Simulation summary

- amorphous SiO2 with 4.1 OH per nm², reaction [C4H12NSi]* + Mo(C6H6)2 → [C4H12NSi]Mo(C6H6)* + C6H6 at a full inhibitor layer of bis(dimethylamino)dimethylsilane (bound by SiMe2(NMe2)2 + H* → SiC4H12N* + C2H7N; 2.1 per nm²), 1.45 nm² cell, gas at 10 Pa: transition-state theory on r2SCAN+rVV10 (remark: not checked against measurements; a structure isn't fully relaxed; from a constrained structure, not a true saddle; one patch of a glass that a learned potential made; the slab has a lower form; with estimated vibrations) log10 of the net rate per site in s⁻¹, ignoring competing reactions (150 °C) -19.9, log10 of the net rate per site in s⁻¹, ignoring competing reactions (250 °C) -15.5, log10 of the net rate per site in s⁻¹, ignoring competing reactions (350 °C) -12.5